Computed values

Calculations on the etch step (*Ge)(*GeH)GeF2 + HF(g) → (*Ge)GeF3 + *GeH2 (HF breaking the Ge-Ge chain bond; once the site has reacted with 1 HF) on H-terminated Ge(110) (one H per surface Ge atom) (lateral cell size: 1.36 nm²) with r2SCAN+rVV10 yield a Ge-F distance at the transition state (a bond that the reaction forms) of 2.00 Å, a Ge-H distance at the transition state (a bond that the reaction forms) of 1.83 Å, a fluorine–hydrogen separation in the transition state for the bond that breaks of 1.16 Å, a TS bond distance of the Ge–Ge bond cleaved in the reaction of 2.98 Å and a ν_imag(TS) (lower bound) of 759 cm^-1.